First-principles data

## (010)-oriented ordered Hf$_{0.5}$Ti$_{0.5}$S$_2$ surface (Pc), 12.4 Å thick film
MACE-MPA-0 (machine-learned potential) results
surface energy: 0.87 J/m²

## WMo2 (Fmmm), (001) surface, 20.0 Å film
DFT-PBE results
remark: doubtful: it includes the strain energy of another functional's geometry
surface energy: 2.87 J/m²

## Al6As5Sb (P3m1), Ge substituting for As (site 2 of 5), 1 in 20
PBE+D3(BJ) results
remark: doubtful: it includes the strain energy of another functional's geometry
substitution energy: 1.40 eV

## TaSnSe$_4$ (P$\bar{3}$m1), neutral tin vacancy, supercell size: 24 atoms, reference: pure elements
SevenNet-l3i5 (machine-learned potential) results
remark: doubtful: it includes the strain energy of another functional's geometry
formation energy: 2.90 eV

## (110)-oriented α-Fe surface, 5.9 Å thick film
DFT-PBE results
remark: doubtful: it includes the strain energy of another functional's geometry
surface energy: 2.53 J/m²
lab value: Fe (Im-3m): mean surface energy 2 J/m² (rounded value)

## Sn$_3$SeTe$_2$ (P$\bar{3}$m1)
PET-OMAD-S (machine-learned potential) results
volume: 29.3 Å³ per atom

## ZrGa$_3$ (I4/mmm), substitutional aluminum on the gallium site (site 2 of 2), 3.7% Al-doped
DFT-r2SCAN results
lattice constant a: 3.886 Å
lattice constant c: 9.098 Å
mean distance from the doped site to its 12 nearest neighbours: 2.904 Å
change in volume per atom: -0.098 %

## (10$\bar{1}$0)-oriented wurtzite CuCl surface, 13.2 Å thick film
DFT-r2SCAN results
remark: doubtful: the cells may differ in a second way, such as a distortion that only some of them made, so their differences needn't come from the stated change
theoretical band gap: 1.47 eV
lab value: bulk CuCl (F-43m): band gap 3.3 eV (approximate)

## EuCd$_2$As$_2$ (P$\bar{3}$m1)
DFT-PBE results
formation energy: -0.63 eV per atom

## (11$\bar{2}$0)-oriented ordered SnS$_{0.5}$Se$_{0.5}$ surface (R$\bar{3}$m), 6.2 Å thick film
DFT-HSE06 results
remark: doubtful: the run may have ended in a false, metastable or unconverged electronic or spin state
work function: 4.39 eV

## normal spinel Mg2SnO4 (Fd-3m)
DFT-r2SCAN results
theoretical widest gap near the Fermi level: 2.667 eV
theoretical gap between filled and empty levels: 2.667 eV

## MnZn3 (P63/mmc), (0001) surface, 6.5 Å film
DFT-PBE results
magnetic moment: 0.95 μB per atom

## MgCd3Zn2O6 (P3m1)
DFT-PBEsol results
volume: 11.3 Å³ per atom

## SiGe5N8 (I-4)
PET-OMat-S+D3(BJ) (machine-learned potential) results
volume: 11.1 Å³ per atom

## (100)-oriented CaLaAlO$_4$ surface (I4mm), 5.6 Å thick film
vdW-DF-C09 results
electron affinity: 1.69 eV

## LiPdGa$_2$ (Fm$\bar{3}$m), substitutional cobalt on the palladium site, site fraction 1/8
DFT-PBEsol results
substitution energy: 0.90 eV

## Ta$_2$NbVO$_{10}$ (Pm)
DFT-PBEsol results
formation energy: -2.68 eV per atom

## InGa$_2$As$_2$Sb (P3m1)
DFT-r2SCAN results
lattice constant a: 4.214 Å
lattice constant c: 10.44 Å
density: 5.439 g/cm³
mean distance to the nearest neighbour: 2.549 Å
shortest distance between two atoms: 2.467 Å

## (100)-oriented BaH$_2$ surface (Pnma), 9.9 Å thick film
vdW-DF-cx results
remark: doubtful: it includes the strain energy of another functional's geometry
surface energy: 0.56 J/m²

## (11$\bar{2}$0)-oriented Li$_3$InGa surface (R3m), 9.2 Å thick film
RPBE results
remark: doubtful
density of states within about 0.2 eV of the Fermi level: 0.316 states/eV per atom

## (001)-oriented TaNSe surface (P2$_1$/c), 5.6 Å thick film
DFT-PBEsol results
ionization energy: 5.65 eV

## InGaSeTe (P3m1), sheet, 4 layers thick
SevenNet-0+D3(BJ) (machine-learned potential) results
cleavage energy: 0.36 J/m²

## Cd$_2$Zn$_3$Se$_4$Te (Imm2)
DFT-PBE results
formation energy: -0.61 eV per atom

## (11$\bar{2}$0)-oriented HgCd$_2$S$_2$Se surface (P3m1), 6.3 Å thick film
DFT-HSE06 results
theoretical band gap: 2.28 eV

## InN (F$\bar{4}$3m), neutral oxygen interstitial, In-rich environment, 32 atoms per supercell
DFT-PBEsol results
formation energy: 0.86 eV

## Cd$_2$AsPSe$_6$, neutral cadmium vacancy (site 2 of 2) in a sheet, supercell size: 30 atoms
DFT-PBEsol results
height between the outermost atoms: 3.612 Å
mean outward shift of the defect site's first shell of neighbours: -0.021 Å
largest shift of a host atom: 0.339 Å

## Mg$_2$Cd$_2$HgTe$_5$ (C2)
r2SCAN+D3(BJ)-ATM results
volume: 34.2 Å³ per atom

## LaGe$_2$NbO$_8$ (I$\bar{4}$m2)
DFT-r2SCAN results
remark: doubtful
hole mass (harmonic mean over directions): 0.856 m_e

## 1T-TiTe$_2$, neutral titanium vacancy, supercell size: 27 atoms
r2SCAN+D3(BJ) results
density of states within about 0.4 eV of the Fermi level: 0.433 states/eV per atom

## CsSrBr3 (Pnma), (100) surface, 12.6 Å film
PET-OMAD-S (machine-learned potential) results
surface energy: 0.20 J/m²

## ordered Ge$_{1.5}$Si$_{1.5}$N$_4$ (Imm2), neutral silicon vacancy (6-fold site), supercell size: 28 atoms, reference: pure elements
DFT-PBEsol results
remark: doubtful: it includes the strain energy of another functional's geometry
formation energy: 8.54 eV

## (0001)-oriented Fe$_3$Co$_2$ surface (R$\bar{3}$m), 4.1 Å thick film
DFT-PBE results
mean distance to the nearest neighbour: 2.304 Å
distance between the film's outermost nuclei: 2.878 Å
shortest distance between two atoms: 2.263 Å